DFT results

1. cubic ordered AlSb0.125As0.875 [F-43m, no. 216], point defect Au_{Al}, an ordered alloy, on the 16e site with 3 As + 1 Sb neighbours at a mean 2.49 Å, with the pure elements as reservoirs: r²SCAN with HSE06 band edges (remark: not checked against measurements) E_form (EF at midgap) 2.42 eV, thermodynamically stable charge state at EF = E_VBM + Eg/2 -1 e
2. HfZrO4 [P-1], Pd on Zr's site, an ordered alloy, with the pure elements as reservoirs: hybrid DFT (HSE06) (remark: a hybrid suits this metal reservoir poorly; not checked against measurements) E_form (EF at midgap) 10.40 eV, thermodynamically stable charge state at EF = E_VBM + Eg/2 -2 e, charge-state 0 formation energy (EF at the VB maximum) 11.13 eV, charge-state -1 formation energy (EF at the VB maximum) 13.43 eV, charge-state -2 formation energy (EF at the VB maximum) 15.85 eV, charge-state -3 formation energy (EF at the VB maximum) 20.18 eV
3. ZnSe, point defect Pd_{i}, with the pure elements as reservoirs: rev-vdW-DF2 with HSE06 band edges (remark: a lower state may be missing; not checked against measurements) E_form (EF at midgap) 1.62 eV, thermodynamically stable charge state at EF = E_VBM + Eg/2 0.00 e
4. MgZn3Se4 [P-43m], interstitial Al, an ordered alloy, with the pure elements as reservoirs: hybrid DFT (HSE06) (remark: a lower state may be missing; not checked against measurements) E_form (EF at midgap) 1.85 eV, thermodynamically stable charge state at EF = E_VBM + Eg/2 3 e, charge-state +3 formation energy (EF at the VB maximum) -2.11 eV
5. rhombohedral BaTiO3 [R3m], Zn on Ti's site, with the pure elements as reservoirs: r²SCAN with HSE06 band edges (remark: not checked against measurements) E_form (EF at midgap) 6.62 eV, thermodynamically stable charge state at EF = E_VBM + Eg/2 -2 e
6. wurtzite BeO [P63mc, no. 186], point defect Br_{O}, with the pure elements as reservoirs: rev-vdW-DF2 with HSE06 band edges (remark: not converged with the cell's size; not checked against measurements) E_form (EF at midgap) 8.86 eV, thermodynamically stable charge state at EF = E_VBM + Eg/2 1 e
7. zincblende AlP, point defect Pt_{i}, with the pure elements as reservoirs: rev-vdW-DF2 with HSE06 band edges (remark: a lower state may be missing; not checked against measurements) E_form (EF at midgap) 1.45 eV, thermodynamically stable charge state at EF = E_VBM + Eg/2 0.00 e
8. zinc-blende GaSb [F-43m], Sc on Ga's site, with the pure elements as reservoirs: hybrid DFT (HSE06) (remark: an unsure finite-size correction; a hybrid suits this metal reservoir poorly; not checked against measurements) E_form (EF at midgap) -0.07 eV, thermodynamically stable charge state at EF = E_VBM + Eg/2 0.00 e, charge-state 0 formation energy (EF at the VB maximum) -0.07 eV
9. tetragonal ordered Ga0.5Al0.5Sb [P-4m2, no. 115], point defect Cr_{Al}, an ordered alloy, with the pure elements as reservoirs: r²SCAN+rVV10 with HSE06 band edges (remark: not checked against measurements) E_form (EF at midgap) 1.77 eV, thermodynamically stable charge state at EF = E_VBM + Eg/2 0.00 e
10. Mg3CdTe4 [P-43m], Cl on Te's site, an ordered alloy, with the pure elements as reservoirs: hybrid DFT (HSE06) (remark: not checked against measurements) E_form (EF at midgap) -0.65 eV, thermodynamically stable charge state at EF = E_VBM + Eg/2 1 e, charge-state +1 formation energy (EF at the VB maximum) -2.02 eV, charge-state -1 formation energy (EF at the VB maximum) 2.68 eV
11. cubic ordered Ga0.25Al0.75P [P-43m, no. 215], point defect B_{Ga}, an ordered alloy, with the pure elements as reservoirs: rev-vdW-DF2 with HSE06 band edges (remark: not checked against measurements) E_form (EF at midgap) 1.19 eV, thermodynamically stable charge state at EF = E_VBM + Eg/2 0.00 e
12. orthorhombic ordered Mg0.5Zn0.5O [Pmc21, no. 26], point defect Rh_{Mg}, an ordered alloy, with the pure elements as reservoirs: r²SCAN with HSE06 band edges (remark: not checked against measurements) E_form (EF at midgap) 6.32 eV, thermodynamically stable charge state at EF = E_VBM + Eg/2 1 e